DFT results

Within r2SCAN, near-interface O vacancy in Si$_{2}$N$_{2}$O/Si(001) (1.8 Å from interface 2 in a-Si$_{2}$N$_{2}$O, coordinated by 2 Si) (remark: one site in one model; one charge is only metastable; a lower state of another sort isn't counted; the same calculation in HSE06 missed its lab check) is found to have a transition level above valence band of Si (+2/+1) of -0.36 eV.
Within r²SCAN + Boltzmann transport, δ-Al$_{3}$Pd$_{2}$ (remark: this method missed its lab check) is found to have a phonon-limited resistivity at 673 K (along a) of 13.6 μΩ cm, a phonon-limited resistivity at 673 K (along c) of 18.9 μΩ cm and a phonon-limited resistivity at 673 K (averaged over directions) of 15.0 μΩ cm.
Slip by 1/3[1-100] on (0001) in Be (space group P63/mmc) was studied in LDA on r²SCAN geometries (remark: not checked against measurements), where its unstable stacking fault energy (relaxed only along the normal) equals 856 mJ/m² and its fault energy after the whole slip (relaxed only along the normal) equals 494 mJ/m².
An O atom (neighbours Zn at 1.92 Å (which has 4 O), Zn at 1.95 Å (4 O), In at 2.16 Å (5 O), In at 2.60 Å (5 O)) in a-InGaZnO$_{4}$ (cooling rate 270 K/ps) (no defects, quench no. 4, restructured to lower energy, spectral broadening 1 eV, energy calibration based on the experimental peak position of ZnO) was studied in LAK with a full core hole on r²SCAN geometries (remark: not checked against measurements; a learned potential made the glass), where its peak cross-section of the O K-edge absorption (1st of 3 peaks) equals 0.93 Mb, its peak cross-section of the O K-edge absorption (2nd of 3 peaks) equals 0.81 Mb and its peak cross-section of the O K-edge absorption (3rd of 3 peaks) equals 0.43 Mb.
Within r²SCAN molecular dynamics, one impact of a neutral 6.8 eV Xe atom on bare Pt(111) (incident at 30° from the normal, on a line that passes 1.24 Å from Pt at the top and 1.32 Å from Pt at the top, slab at 0 K, depths below the host's highest atom, negative above it) (remark: one trajectory, not a mean) is found to have a gain in potential energy (at 1.3 fs) of -0.06 eV, a gain in potential energy (at 24 fs) of -0.11 eV, a gain in potential energy (at 44.4 fs) of -0.12 eV, a gain in potential energy (at 64.9 fs) of 0.23 eV, a gain in potential energy (at 87.6 fs) of 3.03 eV and a gain in potential energy (at 93 fs) of 3.24 eV.
An In atom (bonded to 6 O at 2.04 to 2.63 Å) in amorphous indium gallium zinc oxide with an atomic ratio of In:Ga:Zn = 3:1:2 (defect-free, melt-quenched sample 4) was studied in r2SCAN (remark: such values missed their lab check, which had only other elements; a learned potential made the glass; the sign means little, as η is near 1), where its quadrupole coupling C_Q of ¹¹⁵In equals -151 MHz and its field-gradient asymmetry η equals 1.
Sn(NMe2)4 adsorbed on Si0.5Ge0.5(100)-(2×1), with one H on each dimer atom (coverage 0.82 per nm², reacted: split into SnC6H18N3 (on Ge) and C2H6N (on Si), 1 Sn-N bond opened) was studied in HSE06-D3//r²SCAN+rVV10 (remark: not checked against measurements; one random arrangement of the alloy; other products may be lower), where its reactive adsorption energy from the gas (negative if exothermic) equals -1.62 eV.
The reaction H* + H* → H2(g) (recombinative desorption) at neighbouring atoms of two dimers in one row (Si-H and Si-H) on H-passivated Si(001)-(2×1) with a single As atom in the closest equivalent top-layer position that has no bond to the reaction site (As without H, 2.36 nm² supercell) was studied in transition-state theory on ωB97M-V//r²SCAN+rVV10 (remark: r2SCAN+rVV10 missed its lab check on barriers), where its log10 of the rate constant of crossing the barrier in s⁻¹ (400 °C) equals -7.0, its log10 of the rate constant of crossing the barrier in s⁻¹ (600 °C) equals -2.2, its log10 of the rate constant of crossing the barrier in s⁻¹ (800 °C) equals 0.9 and its log10 of the rate constant of crossing the barrier in s⁻¹ (1000 °C) equals 3.0.
Within scalar-relativistic PBE0, the argon–lanthanum neutral-atom pair in isolation (vs. E$_{cm}$, classical scattering on the repulsive part of V(r), lowest state found) (remark: not checked against measurements) is found to have a momentum-transfer cross section (at 100 eV) of 4.94 Å², a momentum-transfer cross section (at 300 eV) of 2.90 Å², a momentum-transfer cross section (at 1000 eV) of 1.43 Å² and a momentum-transfer cross section (at 3000 eV) of 0.702 Å².
Within PBEsol, rutile TiO$_{2}$ with 2 Al_Ti and 1 V_O per 8-f.u. cell (most stable configuration found, (110)-oriented film, -1% in-plane biaxial strain, Cm symmetry) (remark: not checked against measurements) is found to have a strain energy relative to the stress-free cell of 9.6 meV per formula unit and a mean in-plane stress (positive if tensile) of -5.1 GPa.
one Na atom on free-standing monolayer h-BN with a single B vacancy, at 6% biaxial tension was studied in r²SCAN+rVV10 (remark: not checked against measurements; leaving the opening costs more), where its barrier to pass through the sheet from where it lands equals 1.53 eV.
Within PBEsol (partly with r²SCAN force constants) + T-matrix and Boltzmann transport, a Be-on-Al substitution in 2H-AlN (direction-averaged, defect charge -1, carrier-phonon scattering not included) (remark: the same calculation in r2SCAN missed its lab check on dopants that give free carriers; the defect's scattering is probably a little low) is found to have a threshold defect concentration (lowering the lattice thermal conductivity at 300 K by 10%) of 3.1e+19 cm⁻³ and a threshold defect concentration (lowering the lattice thermal conductivity at 300 K by 50%) of 4.7e+20 cm⁻³.
Within HISS, interstitial C in beta-Si3N4 (space group P63/m) (net spin 1 μB at charge -3 and 0 μB at charge -4, in a metastable form at charge -3) (remark: one charge is never the lowest (negative U); the same atoms are lower as another defect; an unsure charge correction; such barriers missed their lab check, and real ones can be far lower) is found to have a classical capture barrier from the configuration-coordinate curves (electron capture at charge -3) of 0.01 eV, a Marcus capture barrier (electron capture at charge -3) of 0.03 eV and a Marcus capture barrier (hole capture at charge -4) of 1.40 eV.
Within r²SCAN+rVV10, the band of the antisymmetric deformation of CH3 bonded to Si (6 modes per cell) at the reacting site after the step Si-H* + SiMe3Cl → Si-SiMe3* + HCl on Si(100)-(2×1), with one H on each dimer atom (1.2 nm² cell) (remark: the product may have lower forms) is found to have a harmonic wavenumber of the band's lowest mode of 1428 cm-1 and a harmonic wavenumber of the band's highest mode of 1452 cm-1.
The Si-F complex (substitutional Si and off-center substitutional F on two Al sites) in Al (space group Fm$\bar{3}$m) (108-site supercell, pair separation 3.34 Å, lattice-site separation 4.88 Å, 2 common host neighbors, F coordinated by 3 Al) was studied in r2SCAN, where its shortest F-Al distance equals 1.94 Å and its displacement of F off the lattice site equals 1.58 Å.
An In atom (bonded to 6 O at 2.11 to 2.43 Å) in amorphous InGaO_x (In/Ga = 3/1) (defect-free, melt-quenched sample 3) was studied in HSE06 on r²SCAN geometries (remark: such values missed their lab check, which had only other elements; a learned potential made the glass), where its quadrupole coupling C_Q of ¹¹⁵In equals 235 MHz.
Within DD-r²SCAN, interstitial C in monoclinic HfO2 (space group P21/c) (in its lowest form at each charge) (remark: the supercell may bias an open shell's anisotropy; not checked against measurements) is found to have a slope of the formation energy with tensile biaxial strain in the (001) plane (charge +1, Fermi level at the valence band top) of -117 meV/% and a slope of the formation energy with tensile strain under uniaxial stress along [100] (charge +1, Fermi level at the valence band top) of -9 meV/%.
gaseous Zn(NHtBu) (name: (tert-butylamido)zinc) was studied in ωB97M-V//ωB97X-D3(BJ), where its change in the anion's energy on relaxing from the neutral's geometry equals -0.13 eV.
Within r2SCAN, interstitial Si diffusion in CW (space group P$\bar{6}$m2) is found to have a Bader charge of Si (in the lowest state) of 1.76 e, a magnetic moment of Si (in the lowest state) of 0.0 μB, a relaxation volume (in the lowest state) of 12.9 Å³, a shortest Si-C distance (in the lowest state) of 1.80 Å and a shortest Si-W distance (in the lowest state) of 2.33 Å.
An O atom (bonded to 2 In and 1 Zn; 2.97 Å from the defect) at interstitial H (charge -1; as a hydroxyl; nearest metals Zn at 2.4 Å, In at 2.6 Å, Zn at 2.6 Å, In at 2.7 Å and Zn at 2.9 Å) in amorphous indium gallium zinc oxide with an atomic ratio of In:Ga:Zn = 5:1:3 was studied in LAK on r²SCAN geometries (remark: such values missed their lab check; a learned potential made the glass; it may ionize in a larger cell; metals trap two of the electrons, and in HSE06 such forms are almost never as stable as charge +1; includes a lasting rearrangement of the glass), where its quadrupole coupling C_Q of ¹⁷O equals 4.54 MHz.
Within CCSD(T)//ωB97X-D3(BJ), the gas-phase ion-pair formation e⁻ + GaH2(OiPr) → GaH2⁻ + OiPr⁺ (rearranged) + e⁻ (remark: not checked against measurements) is found to have a thermochemical threshold energy at 0 K of 8.70 eV.
Within LAK on r²SCAN geometries, an O atom (bonded to 3 Ga at 1.83 to 2.05 Å) in amorphous Ga$_{2}$O$_{3}$ (defect-free, melt-quenched sample 1) (remark: such values missed their lab check; a learned potential made the glass) is found to have a quadrupole coupling C_Q of ¹⁷O of -4.87 MHz.
Within ωB97M-V//PBE0-D3(BJ), gaseous ReBr2 is found to have a ground-state spin multiplicity of 6.
the reactant complex of the gas-phase abstraction Ru(dmpd)2 + CH3 → Ru(CH3C(CH2)CHC(CH2)CH2)(dmpd) + CH4 (doublet; dmpd: 2,4-dimethylpentadienyl) was studied in ωB97X-D3(BJ), where its C-H distance (bond that the reaction breaks) equals 1.10 Å, its C-H Mayer bond order (bond that the reaction breaks) equals 0.95, its C-H distance (bond that the reaction forms) equals 4.44 Å and its C-H Mayer bond order (bond that the reaction forms) equals 0.00.
CH$_{3}$CH(CH$_{3}$)NH$_{2}$ adsorbed on the Rh (111) facet was studied in detailed balance with unit sticking on rev-vdW-DF2 (remark: this method missed its lab check on binding energies), where its log10 of the desorption rate constant in s⁻¹ (200 °C) equals 2.4, its log10 of the desorption rate constant in s⁻¹ (300 °C) equals 4.9 and its log10 of the desorption rate constant in s⁻¹ (400 °C) equals 6.6.
Within PBEsol + Landauer transport, Cl at the fcc Cu Σ13(320)[001] STGB (solute in place of Cu, solute density per area 4.34 nm⁻²) (remark: the same calculation in r2SCAN missed its lab check on pure metals' clean boundaries; the solute changed the boundary's structure; may not be converged) is found to have a specific resistance added to the clean boundary's of 0.754 fΩ m², a specific resistance of 0.869 fΩ m², a mean electron reflection probability of 50.4 % and a Landauer conductance per area of 0.5794 ×10¹⁵ S/m².
Ba$_{2}$Mg$_{3}$Si$_{4}$ (space group C2/m) (r2SCAN-optimized geometry with lattice parameters b < a < c) was studied in r²SCAN+SOC, where its product ρλ of resistivity and mean free path (constant mean free path, from the conductivity's mean over directions) equals 88.0 ×10⁻¹⁶ Ω m².
C on Zr's site in HfZrO4 (space group Cmmm) was studied in r²SCAN with HSE06 band edges + a polaron self-interaction correction (remark: the carriers may be the host's own; a charge may not be stable; the host's gap may be too narrow; the carriers probably lie mostly on the host's atoms), where its transition level above valence band (+4/+1) equals 0.75 eV and its transition level below conduction band (+4/+1) equals 4.55 eV.
Si dangling bond with two Si and one O back bonds near the Si(001)/SiO$_{2}$ interface (1.2 Å into the Si from interface 1, total charge 0, reaction: Si• + H2O → Si-OH + H) was studied in r²SCAN+rVV10 (remark: one path at one site in one model; the released atom ends up bonded, not free; an end point may not be fully relaxed; more than one step, with one saddle converged; not checked against measurements), where its reverse barrier equals 1.27 eV.
Within r2SCAN, Ni solutes at the symmetric Σ3 (111)[1$\bar{1}$0] tilt boundary in bcc Mo (solute in place of Mo, solute density per area 2.91 nm⁻²) is found to have a shortest Ni-Mo distance of 2.37 Å, a Bader charge of the Ni solute of -0.77 e and an expansion normal to the boundary, relative to the clean one of -0.21 Å.
Within r2SCAN, the 4H polytype of SiC (P6₃mc) in which tin occupies 0.781% of the silicon sites (3.8×10²⁰ dopants per cm³) (uncharged dopants in a regular array, each on a hexagonal site next to 4 carbon atoms, r2SCAN lattice as before doping, 3m symmetry at the dopant, SOC ignored) (remark: not checked against measurements; another form is close in energy, and other methods may prefer it) is found to have a shift of the valence band edge on doping (aligned at the host's cores) of 0.003 eV, a spectral weight kept by the valence band edge of 99 %, a share of the valence band edge on Sn of 0.9 %, a shift of the conduction band edge on doping (aligned at the host's cores) of 0.003 eV, a spectral weight kept by the conduction band edge of 99 % and a share of the conduction band edge on Sn of 0.8 %.
An O atom (bonded to 2 Si at 1.55 to 1.68 Å with an angle of 146°; 2.4 Å from the defect's centre; 6.4 Å into the amorphous SiO2 from the interface) at an O vacancy (charge +2; 5.9 Å into the amorphous SiO2 from the interface) in a stack of amorphous SiO$_{2}$ with an amorphous Al$_{2}$O$_{3}$ overlayer was studied in HSE06 ΔSCF (remark: atoms' shifts narrowly missed their lab check; one small model of the interface), where its core-level O 1s binding-energy shift (relative to the same atom without the defect) equals 3.35 eV.